Computed values

compound, symmetry, system, experiment, method, remark, result
rhombohedral AsInTe3, R3m, -, -, optB86b-vdW, without spin-orbit coupling, calculated VBM–CBM gap 0.00 eV
monoclinic P2Pd3Sr, C2/m, -, -, r2SCAN, -, net magnetization 0.00 Bohr magnetons per atom
monoclinic CoNi3Si4, P2_1/m, -, -, PBEsol+DMFT at 600 K with a fixed double counting, -, "minimum of the magnetic-ion character at the VBM and at the CBM (DMFT, 0 if gapless or if the gap is set by a wide band) 0.00 %"
pyroxene-type BiGaO3, -, -, -, HSE06, -, calculated VBM–CBM gap 3.10 eV
half-Heusler NiSnZr(110), F-43m, NM calculation, -, r2SCAN, -, surface formation energy 2.03 J/m2
rhombohedral PtSiSn, R-3m, -, -, PBEsol, -, mean atomic volume 19.6 A^3/atom
monoclinic F8K2Ni3, P2_1/c, -, -, r2SCAN+U, not an altermagnet, degree of spin polarisation of a current flowing in the best direction 0.00 %; largest altermagnetic splitting between spin-up and spin-down bands 0.00 eV; average altermagnetic (AM) splitting of opposite-spin bands 0.000 eV
monoclinic ordered Ga0.25Al0.75N(010), Pm, -, -, r2SCAN, -, surface formation energy 2.37 J/m2
AgCd2AlTe4, I-42m, -, -, r2SCAN+rVV10, -, mass per unit volume 5.58 g/cm3; signed distance to the hull of all other phases (positive above) 1 meV/atom; cohesion energy 2.91 eV atom⁻¹
tetragonal Al2CoFe, P4/mmm, -, -, r2SCAN with spin-orbit coupling in second variation, -, orbital magnetic moment of the most magnetic atom (r2SCAN) 0.048 Bohr magnetons
tetragonal ordered MgTe0.25Se0.5S0.25, I-42m, -, -, r2SCAN, -, net magnetization 0.00 Bohr magnetons per atom
fcc Co, -, NM calculation, "Co (β, fcc, Fm-3m): formation enthalpy = 0.11 kcal/mol (298 K, relative to hexagonal α-Co)", r2SCAN, -, E_f 0.50 eV atom⁻¹
orthorhombic S4SiSr3, Pmmm, -, -, AFQMC on cohesion (against r2SCAN), -, cohesive energy correction ΔE_coh from AFQMC 0.03 eV atom⁻¹
C3Si2Ti5 MAX phase(01-12), -, -, -, r2SCAN, -, surface formation energy 2.01 J/m2
2H-CuO2Sc, P6_3/mmc, -, -, r2SCAN, -, G-modulus 49 GPa; Young modulus 133 GPa
tetragonal Hf5Te4, I4/m, -, -, r2SCAN, -, net magnetization 0.00 Bohr magnetons per atom
orthorhombic In5Ir2Sr(011), Immm, -, -, r2SCAN, -, surface formation energy 0.84 J/m2
AgMgPO4, Cmcm, -, -, r2SCAN, -, mean atomic volume 11.2 A^3/atom
orthorhombic In4LaNi(112), Cmcm, NM calculation, -, r2SCAN, -, surface formation energy 0.84 J/m2
monoclinic S7Se, C2/c, -, -, r2SCAN+rVV10, -, net magnetization 0.00 Bohr magnetons per atom
cubic Laves phase LaAl2, Fd-3m, -, -, r2SCAN, -, net magnetization 0.00 Bohr magnetons per atom
rhombohedral In3O6V, R-3, -, -, HSE06, -, maximum atomic magnetic moment μ_max 1.57 Bohr magnetons; saturation magnetic polarisation J_s 0.00 T; ferromagnetic stabilization energy relative to the lowest competing magnetic order -1 meV per magnetic atom
monoclinic F4MgSn, C2, -, -, r2SCAN+rVV10, -, mass per unit volume 4.42 g/cm3; signed distance to the hull of all other phases (positive above) 45 meV/atom; cohesion energy 4.59 eV atom⁻¹
monoclinic Er3PrS6, P2_1/m, -, -, HSE06, 4f levels left out, calculated smallest valence-to-conduction band separation at the same k-point 1.78 eV
BaCoSiO4, P63, -, -, HSE06+D3, -, mean atomic volume 14.5 A^3/atom
monoclinic ordered CuAlTe1.5Se0.5, C2, -, -, the RPA on the bulk modulus (on r2SCAN's orbitals), -, bulk modulus in the random-phase approximation 64.3 GPa
tetragonal HHfPd, P4/nmm, -, -, r2SCAN, -, E_f -0.68 eV atom⁻¹
HfNi4As2, P42/mnm, "(211) surface, no spin", -, r2SCAN, -, electron work function 4.57 eV
SrCaO2, R-3m, no spin, -, r2SCAN+rVV10, -, mass per unit volume 4.34 g/cm3; cohesion energy 5.60 eV atom⁻¹
SiBr2Cl2, C2/c, -, -, rev-vdW-DF2, -, mass per unit volume 2.78 g/cm3; signed distance to the hull of all other phases (positive above) 9 meV/atom
tetragonal Ag2AlBS4, I-4, -, -, r2SCAN, -, bulk modulus B 83 GPa
cubic Mg6O8V, Fm-3m, -, -, spin-polarised G0W0@HSE06, -, E(lowest unoccupied d) − E_CBM (G₀W₀/HSE06) 0.00 eV